clean molybdenum (110) surface, reaction Mo(CO)6 → Mo(CO)5* + CO* at a full inhibitor layer of pyridine (bound by pyridine → C5H4N* + ½ H2; 4.6 per nm²), less one molecule per cell,, 1.54 nm² cell, gas at 10 Pa | transition-state theory on r2SCAN+rVV10 (remark: not checked against measurements; from a constrained structure, not a true saddle; the rate leaves out the wait in a deeper state, so may be far too fast; the top may be a constrained point on the way into the layer; with estimated vibrations) | log10 of the pre-exponential factor for the reaction from the adsorbed state in s⁻¹ at 250 °C 10.8 | common logarithm of the forward reaction rate coefficient (per second, from the adsorbed state) at 250 °C 12.1 | log10 of the reverse rate constant in s⁻¹ at 250 °C -4.5 | log10 of the reaction probability per impingement at T = 250 °C -0.6
amorphous HfO$_2$ with 6.7×10¹⁴ OH/cm², reaction O-H* + HfCpCl3 → O-Hf(C5H5)Cl2* + HCl (HfCpCl3 = trichloro(cyclopentadienyl)hafnium), 1.19 nm² cell, gas at 10 Pa | transition-state theory on r2SCAN+rVV10 (remark: this method missed its lab check on sticking probabilities; from a constrained structure, not a true saddle; one patch of a glass that a learned potential made; with estimated vibrations) | log10 of the pre-exponential factor for the reaction from the adsorbed state in s⁻¹ at 250 °C 12.5 | common logarithm of the forward reaction rate coefficient (per second, from the adsorbed state) at 250 °C 1.7
a-SiO$_2$ with chemisorbed Ru(CO)$_3$(tmm·H) (OH: 4.1 nm⁻², bound through O, formed from Ru(tmm)(CO)$_3$ + O-H*), reaction Ru(CO)3(tmm·H)* + H2 → RuH(CO)3(tmm·H)* + H* (with that H on an atom that held the fragment), 1.45 nm² cell, gas at 10 Pa | transition-state theory on r2SCAN+rVV10 (remark: not checked against measurements; one patch of a glass that a learned potential made; the slab has a lower form; with estimated vibrations) | log10 of the pre-exponential factor for the reaction from the adsorbed state in s⁻¹ at 250 °C 11.3 | common logarithm of the forward reaction rate coefficient (per second, from the adsorbed state) at 250 °C -1.4
clean platinum (111) surface, reaction Hf(MeCp)2Me2 → Hf(MeCp)2Me* + Me* (Hf(MeCp)2Me2 = dimethylbis(methylcyclopentadienyl)hafnium), 1.07 nm² cell, gas at 10 Pa | transition-state theory on r2SCAN+rVV10 (remark: this method missed its lab check on sticking probabilities; a lower, reacted state exists; its electronic state is in doubt; with estimated vibrations) | log10 of the pre-exponential factor for the reaction from the adsorbed state in s⁻¹ at 250 °C 13.4 | common logarithm of the forward reaction rate coefficient (per second, from the adsorbed state) at 250 °C 11.1
bare Ru(0001), reaction Si(OH)(OtBu)3 → Si(OH)(OtBu)2* + OtBu* (Si(OH)(OtBu)3 = tris(tert-butoxy)(hydroxy)silane), 1.01 nm² cell, gas at 10 Pa | transition-state theory on r2SCAN+rVV10 (remark: this method missed its lab check on sticking probabilities; crowded by its periodic images) | log10 of the pre-exponential factor for the reaction from the adsorbed state in s⁻¹ at 250 °C 10.3 | common logarithm of the forward reaction rate coefficient (per second, from the adsorbed state) at 250 °C 8.0
amorphous TiO$_2$ with 4.1×10¹⁴ OH/cm², reaction O-H* + MoO2Cl2 → O-MoO2Cl* + HCl at a full inhibitor layer of acetylacetone (enol) (bound by Hacac + OH* → C5H7O2* + H2O; 2.0 per nm²), 1.46 nm² cell, gas at 10 Pa | transition-state theory on r2SCAN+rVV10 (remark: not checked against measurements; from a constrained structure, not a true saddle; one patch of a glass that a learned potential made; the products lie above the transition state; with estimated vibrations) | log10 of the pre-exponential factor for the reaction from the adsorbed state in s⁻¹ at 400 °C 13.2
bare Cu(111), reaction Hf(NMe2)4 → Hf(NMe2)3* + NMe2* (Hf(NMe2)4 = tetrakis(dimethylamido)hafnium) at a full inhibitor layer of butanethiol (bound by BuSH → C4H9S* + ½ H2; 6.1 per nm²), 1.48 nm² cell, gas at 10 Pa | transition-state theory on r2SCAN+rVV10 (remark: not checked against measurements; a surface atom is drawn up, over an unknown barrier; from a constrained structure, not a true saddle; its electronic state is in doubt; with estimated vibrations) | log10 of the pre-exponential factor for the reaction from the adsorbed state in s⁻¹ at 250 °C 9.9 | common logarithm of the forward reaction rate coefficient (per second, from the adsorbed state) at 250 °C -30.9
bare (100) face of TiN, reaction SiMe3(NMe2) → C5H14NSi* + H* (by C-H scission, with the H going to the surface's N; SiMe3(NMe2) = (dimethylamino)trimethylsilane), 1.16 nm² cell, gas at 10 Pa | transition-state theory on r2SCAN+rVV10 (remark: this method missed its lab check on sticking probabilities; with estimated vibrations) | log10 of the pre-exponential factor for the reaction from the adsorbed state in s⁻¹ at 250 °C 12.3 | common logarithm of the forward reaction rate coefficient (per second, from the adsorbed state) at 250 °C 3.2